DFT (r2SCAN) gives CaGaC3 in P63/mmc, hexagonal a line resistivity at 8 nm linewidth and 300 K (square cross-section, r2SCAN with any spin-orbit coupling correction) of 21.8 μΩ cm, a Drude relaxation time at 300 K (r2SCAN, with any spin-orbit correction) of 27.6 fs, a r2SCAN Ziman electron-phonon resistivity at 77 K, SOC-corrected where applicable of 1.57 μΩ cm, a plasma frequency (r2SCAN, with any SOC correction) of 3.86 eV, a (1/ρ)(dρ/dT) of the phonon-limited resistivity at 300 K in r2SCAN with any SOC correction of 0.446 % per K and a ρ_max/ρ_min over directions (r2SCAN, SOC-corrected where applicable) of 11.53.
hybrid DFT (HSE06) gives Co3ScO6 in C2/m, monoclinic (temperature: 300) a largest eigenvalue of the κ_l tensor at 300 K (HSE06 + BTE) of 43.07 W/(m K), a direction-averaged LTC in the isotopically pure limit at 300 K (phonon BTE at the HSE06 level) of 31.87 W/(m K), a four-phonon scattering fraction for heat-carrying phonons at 300 K (BTE, HSE06) of 3.2 %, a Λ_50 at 300 K (phonon BTE, HSE06) of 51.6 nm, a κ_L along a at 300 K (HSE06, BTE) of 43.07 W/(m K) and a κ_L along b at 300 K (BTE, HSE06) of 35.95 W/(m K).
r2SCAN+rVV10 predicts that Y15Bi4Mg5AsSe15 in R-3m has a density of 5.85 g/cc, a decomposition energy (negative if stable) of 121 meV/atom, an atomisation energy per atom of 4.81 eV per atom and a DOS at the Fermi level of 0.35 per eV per atom.
DFT (r2SCAN) gives FeIr2 in Immm, orthorhombic a net magnetic moment μ of 0.87 μB/atom.